First-principles data

InGaZnO$_{4}$ (amorphous, low density, 5.53 g/cm³), O atom (bonded to 3 In at 2.05 to 2.11 Å), defect-free, quenched sample 3 by LAK on r²SCAN geometries (remark: such values missed their lab check; a learned potential made the glass) -> quadrupole coupling C_Q of ¹⁷O 4.54 MHz